Computed values

[PET-OMAD-S+D3(BJ) (machine-learned potential)] Cs2CaZn2Se2S2 (space group C2/m): transverse elastic wave velocity in the polycrystal = 2.150 km s⁻¹, Debye temperature Θ_D from the average sound velocity = 241.2 K
[r²SCAN] Heusler FeCo2Ga: electronic DOS in a window of about ±0.4 eV centered on the Fermi energy = 0.464 states/eV per atom, spin polarization around the Fermi energy = -21.50 %, largest atomic spin magnetic moment = 2.962 μB
[PET-OMat-S (machine-learned potential)] TiPtCu2 (space group P21/m, No. 11): Voigt–Reuss–Hill shear modulus = 63.25 GPa, VRH-averaged elastic modulus E = 167.6 GPa, isotropic Poisson ratio (VRH) = 0.325, polycrystalline P-wave velocity = 4.694 km s⁻¹, transverse elastic wave velocity in the polycrystal = 2.389 km s⁻¹, Debye temperature Θ_D from the average sound velocity = 331.8 K
[optB88-vdW] Mg2LaPd2(1 0 0) slab (space group I4/mmm, No. 139), slab thickness = 10.3 Å: electron work function = 3.54 eV
[HSE12] AuHS (space group Aem2, No. 39), sheet, 1-layer slab: electron affinity = 2.39 eV
[r2SCAN+D3(BJ)] RbKSe5 (space group Cm, No. 8): cell volume per atom = 29.3 Å^3/atom
[r2SCAN+SOC] NbTi5C6(0 1 0) slab (space group C2/m, No. 12), slab thickness = 4.6 Å: calculated electronic band gap = 0.00 eV
[r²SCAN] HfGaAl(1 0 0) slab (space group P4/nmm, No. 129), slab thickness = 9.6 Å: electronic DOS in a window of about ±0.2 eV centered on the Fermi energy = 0.547 states/eV per atom
[MACE-MPA-0 (machine-learned potential)] BaPt2Ga2 (space group P4/nmm, No. 129) (remark: without LO-TO splitting): highest Γ-point phonon frequency = 172 cm^-1
[LDA] Ag3ScBi2 (space group C2/m, No. 12) (remark: doubtful: the average over energy may be far from the value at the Fermi level itself, and can even change the other way): electronic DOS in a window of about ±0.4 eV centered on the Fermi energy = 0.359 states/eV per atom
[HSE12] monoclinic hafnium dioxide(1 1 0) slab (space group P21/c, No. 14), slab thickness = 3.6 Å: calculated electronic band gap = 5.92 eV; vs experiment: bulk HfO2 (monoclinic, P21/c): band gap = 5.7 eV
[GGA-PBEsol] Sc4Ru3Ga(10-10) slab (space group R-3m, No. 166), slab thickness = 3.9 Å: electronic DOS in a window of about ±0.2 eV centered on the Fermi energy = 0.703 states/eV per atom
[HSE06] BaNi3(11-20) slab (space group P63/mmc, No. 194), slab thickness = 10.2 Å (remark: doubtful: it includes the strain energy of another functional's geometry): surface energy = 1.06 J/m²
[HSE06] SrNiCuSi (space group P-6m2), (11-20) surface, 6.1 Å film (remark: doubtful: it includes the strain energy of another functional's geometry): surface energy = 1.16 J/m²
[GGA-PBEsol] Nb4GaC3 (space group P63/mmc): bulk elastic modulus = 235 GPa
[GGA-PBEsol] LaRuCo2(11-20) slab (space group R3m, No. 160), slab thickness = 4.1 Å: magnetization M = 0.84 μ_B/atom